Computed values

Q: What does LDA give for KMnAs (P4/nmm) (at 4.5 GPa)?
A: The calculated VBM–CBM gap is 0.00 eV.

Q: What does HSE06 give for ZnNi3Y2Ge4 (P-4m2) (pressurized to 8 GPa)?
A: The calculated VBM–CBM gap is 0.00 eV.

Q: What does r²SCAN+rVV10 give for Ni2VSe6 (C2/m)?
A: The calculated VBM–CBM gap is 0.00 eV.

Task: estimate the HSE06+D3(BJ) result for Re3TaS5Te3 (Pm).
Answer: calculated VBM–CBM gap 0.00 eV

Task: estimate the WC result for Ga4P2AsSb (P3m1).
Answer: calculated VBM–CBM gap 0.00 eV

Task: estimate the r²SCAN+D3(BJ) result for InSe (C2/m) (+2% axial strain along [100] at fixed cross-section) (remark: doubtful: it relaxed to a cell whose proportions differ from the given one's by over 8%).
Answer: calculated VBM–CBM gap 1.20 eV
Experimentally, unstrained InSe (layered) has a band gap of 1.29 eV (indirect).

Task: estimate the HSE06 result for MoVB3 (Amm2) (Amm2 ordering, 39% unlike pairs).
Answer: calculated VBM–CBM gap 0.00 eV

Q: What does HSE06 give for Mo3HfSe2Te6 (P3m1) (+2.4% uniaxial deformation along [0001])?
A: The calculated VBM–CBM gap is 0.00 eV.

Task: estimate the N12 result for L12 NbCo3 (Pm-3m) (+1.6% uniaxial strain along [001]).
Answer: calculated VBM–CBM gap 0.00 eV

Task: estimate the HSE06 result for TiNbN (P4/nmm).
Answer: calculated VBM–CBM gap 0.00 eV

Q: What does DD-RSH-CAM give for RbMgCuTe2 (I-4m2) (+3% uniaxial strain along [110], other dimensions held)?
A: The calculated VBM–CBM gap is 3.05 eV.

Q: What does OFR2 give for ZnPt5P (P4/mmm)?
A: The calculated VBM–CBM gap is 0.00 eV.

Q: What does HSE06 give for TaCd2N3 (C2/m) (+1.6% uniaxial deformation along [100])?
A: The calculated VBM–CBM gap is 2.19 eV.

Task: estimate the PBEsol0 result for orthorhombic GeS (Pnma).
Answer: calculated VBM–CBM gap 2.37 eV
Experiment gives GeS (Pnma) a band gap of 1.7 eV (orthorhombic distorted rocksalt).

Q: What does HSE06 give for BiAlAg2O4 (P2/m)?
A: The calculated VBM–CBM gap is 2.07 eV.

Task: estimate the HSE06 result for hafnon (HfSiO4).
Answer: calculated VBM–CBM gap 7.24 eV
Measurements on HfSiO4 (amorphous) find a band gap of 6.0 eV.